DFT results

Task: estimate the r2SCAN result for Mo13N24 [P-6m2].
Answer: E_f -0.41 eV atom⁻¹

Q: What does r2SCAN give for MgB2C2 [R-3c]?
A: The atomic volume is 9.5 Å³ per atom.

Task: estimate the r2SCAN result for Pt2ZrAl [P6_3/mmc].
Answer: atomic volume 17.1 Å³ per atom

Task: estimate the HSE06 result for LiAuSc6I12 [R-3].
Answer: computed electronic band gap 1.18 eV

Q: What does r2SCAN give for the MoSn15Ge16Si32(100) surface [P-4] (remark: may be polar)?
A: The surface energy σ is 1.10 J/m2.

Task: estimate the r2SCAN result for AlSi3C3N [P3m1].
Answer: E_f -0.60 eV atom⁻¹

Task: estimate the r2SCAN's bands and phonons, by Fröhlich's formula result for antifluorite Rb2Se.
Answer: larger of the electron and hole Fröhlich coupling constants, using r2SCAN phonons 8.8

Task: estimate the the study of doping limits (r2SCAN, against HSE06's band edges) result for BaAu2O4 [I41/a].
Answer: depth of the n-type pinning level below the bottom of the conduction band -0.36 eV

Task: estimate the r2SCAN result for the TaPd17Zn7Al7(110) surface [F-43m] (slab: large).
Answer: E_ads(H) from r2SCAN -0.38 eV, E_ads(N) from r2SCAN -1.38 eV and E_ads(H) − E_ads(N) (r2SCAN) 1.00 eV

Task: estimate the RPBE result for the FeGa(101) surface [P4/mmm] (slab: large).
Answer: E_ad of O using RPBE 0.13 eV

Q: What does r2SCAN+rVV10 give for Zr2B3Bi [P-3m1]?
A: The computed electronic band gap is 0.00 eV.

Q: What does r2SCAN+rVV10 give for TcCd7As16 [I222]?
A: The E_f is -0.03 eV atom⁻¹.